Compound & Symmetry & System & Method & Remark & Result \\
\hline
IrRhZnAl & F-43m & -2.4% biaxial strain in the (110) plane & HSE06 & - & softest optical mode frequency at q = 0 (negative if unstable) 187.1 1/cm \\
CaAuF5 & P-1, No. 2 & under biaxial strain of -1% in the (001) plane & PBEsol & without LO-TO splitting & maximum zone-center phonon frequency (no LO-TO splitting) 596 1/cm \\